* transition state for diffusion of H into the Al-terminated γ-TiAl(110) surface, indices of the four-atom cell, 1.5 H atoms/nm², between its most stable site on the surface and that up to 2.15 Å deep: rev-vdW-DF2 maximum atomic displacement d_max in the host 0.13 Å, host deformation energy 0.15 eV
* subsurface interstitial N under the ferromagnetic Co(0001) surface, N: 2.1 at./nm², strongest-binding site 2.15–4.3 Å deep: rev-vdW-DF2 maximum atomic displacement d_max in the host 0.13 Å, host deformation energy 0.42 eV
* the transition state for diffusion of C into the Al/Sc-terminated Al3Sc(111) surface, 1.1 C atoms/nm², between its most stable site up to 2.15 Å deep and that 2.15 to 4.3 Å deep: rev-vdW-DF2 maximum atomic displacement d_max in the host 0.57 Å, host deformation energy 0.87 eV
* TS geometry for migration of atomic boron into the NiAl(110) surface terminated by both Al and Ni, B coverage 1.4 atoms/nm², between the most stable surface site and the most stable subsurface site up to 2.15 Å deep: rev-vdW-DF2 maximum atomic displacement d_max in the host 0.85 Å, host deformation energy 1.61 eV
* interstitial C in the subsurface of Si-terminated C54-TiSi₂(111), axes a < b < c, 1.5 C atoms/nm², most stable site up to 2.15 Å deep: rev-vdW-DF2 (remark: the clean surface is partly reconstructed; a host atom moved far off its site) maximum atomic displacement d_max in the host 1.30 Å, host deformation energy 1.81 eV
* H adsorbed on Co/Si-terminated CoSi(100), lowest-energy site at a coverage of 1.3 H/nm²: rev-vdW-DF2 maximum atomic displacement d_max in the host 0.08 Å, host deformation energy 0.03 eV
* subsurface interstitial N under the Rh(110) surface, 1.6 N atoms/nm², most stable site 2.15 to 4.3 Å deep: rev-vdW-DF2 maximum atomic displacement d_max in the host 0.15 Å, host deformation energy 0.70 eV
* subsurface interstitial C under the Al-terminated θ-CuAl2(001) surface, 1.4 C atoms/nm², most stable site 2.15 to 4.3 Å deep: rev-vdW-DF2 maximum atomic displacement d_max in the host 0.47 Å, host deformation energy 0.57 eV